Computed values

non-crystalline In-Ga oxide of metal composition In:Ga = 2:1, In atom (bonded to 5 O at 2.08 to 2.40 Å), no defects, quench #6 by r²SCAN (remark: such values missed their lab check, which had only other elements; a learned potential made the glass) => quadrupole coupling C_Q of ¹¹⁵In -103 MHz, field-gradient asymmetry η 0.73
amorphous In-Zn oxide (In:Zn = 2:1), In atom (bonded to 6 O at 2.04 to 2.48 Å), defect-free, quenched sample 8 by HSE06 on r2SCAN geometries (remark: such values missed their lab check, which had only other elements; a learned potential made the glass) => quadrupole coupling C_Q of ¹¹⁵In 147 MHz
amorphous In-Zn oxide (In:Zn = 5:1), In atom (bonded to 6 O; 3.53 Å from the defect) at interstitial H (charge -1; as a hydroxyl; nearest metals In at 2.6 Å, In at 3.0 Å, In at 3.0 Å, In at 3.3 Å and In at 3.3 Å) by HSE06 on r2SCAN geometries (remark: such values missed their lab check, which had only other elements; a learned potential made the glass; the structure isn't a minimum in HSE06; it may ionize in a larger cell; metals trap two of the electrons, and in HSE06 such forms are almost never as stable as charge +1; includes a lasting rearrangement of the glass) => quadrupole coupling C_Q of ¹¹⁵In -183 MHz